First-principles data

Within r²SCAN+rVV10, tetragonal (P42/nmc) Hf0.5Zr0.5O2 with Ce on 6.25% of the cation sites (clamped to the polar phase's (001) plane at -1% biaxial strain, in its own lowest orientation, one quasi-random Hf15Zr15Ce2O64 cell) is found to have an effective coordination number of cerium of 7.6, an average length of bonds to Ce of 2.285 Å, an effective coordination number of hafnium of 6.6, an average length of bonds to Hf of 2.135 Å, an effective coordination number of zirconium of 6.8 and an average length of bonds to Zr of 2.153 Å.